First-principles data

HSE06 gives TaNb2MoW12 [Fmmm] an average volume per atom of 16.1 Å^3/atom.